According to r2SCAN meta-GGA, an In atom (neighbours O at 2.02, 2.03, 2.06 and 2.14 Å; nearest metal In at 3.22 Å; 2.37 Å from the defect) at an O vacancy (charge +2; the missing O was bonded to 4 In; nearest metals In at 2.2 Å, In at 2.4 Å, In at 2.5 Å, In at 2.5 Å and In at 3.0 Å) in amorphous oxide with a metal composition of In:Ga:Zn = 3:2:1 (remark: not checked against measurements; a learned potential made the glass; without the cell's charged background, about 0.2 eV higher per unit of positive charge; with the core hole its sign may differ) has an In 1s binding energy shift without final-state effects, relative to the In average in the defect-free film of 0.51 eV and a defect-induced initial-state shift in the In 1s binding energy of the same atom of 0.64 eV. At the r2SCAN meta-GGA level, an In atom (with a share of the trapped electrons; neighbours O at 2.14, 2.18, 2.23, 2.32 and 2.45 Å; nearest metal In at 3.03 Å; 2.69 Å from the defect) at interstitial H (charge -1; as a hydroxyl; nearest metals In at 2.6 Å, In at 2.7 Å, In at 2.7 Å, In at 3.0 Å and In at 3.1 Å) in amorphous In-Zn-O with In:Zn = 5:1 (remark: not checked against measurements; a learned potential made the glass; it may ionize in a larger cell; metals trap two of the electrons, and in HSE06 such forms are almost never as stable as charge +1; includes a lasting rearrangement of the glass; without the cell's charged background, about 0.2 eV higher per unit of positive charge; with the core hole its sign may differ) shows an In 1s binding energy shift without final-state effects, relative to the In average in the defect-free film of 0.22 eV and a defect-induced initial-state shift in the In 1s binding energy of the same atom of 0.06 eV. At the r2SCAN meta-GGA level, an In atom (bonded to 5 O; 3.13 Å from the defect) at interstitial H (charge +1; as a hydroxyl; nearest metals Zn at 2.3 Å, Zn at 2.5 Å, In at 2.6 Å, In at 2.8 Å and In at 2.8 Å) in amorphous In-Ga-Zn oxide (In:Ga:Zn = 3:1:1) (remark: not checked against measurements; a learned potential made the glass; includes a lasting rearrangement of the glass; without the cell's charged background, about 0.2 eV higher per unit of positive charge; with the core hole its sign may differ) shows an In 1s binding energy shift without final-state effects, relative to the In average in the defect-free film of -0.01 eV and a defect-induced initial-state shift in the In 1s binding energy of the same atom of -0.15 eV. At the r2SCAN meta-GGA level, an In atom (bonded to 6 O; 2.76 Å from the defect) at interstitial H (charge +1; as a hydroxyl; nearest metals In at 2.5 Å, In at 2.5 Å, In at 2.8 Å, In at 3.0 Å and In at 3.1 Å) in amorphous In-Ga oxide (In:Ga = 2:1) (remark: not checked against measurements; a learned potential made the glass; without the cell's charged background, about 0.2 eV higher per unit of positive charge; with the core hole its sign may differ) shows an In 1s binding energy shift without final-state effects, relative to the In average in the defect-free film of 0.04 eV and a defect-induced initial-state shift in the In 1s binding energy of the same atom of 0.13 eV.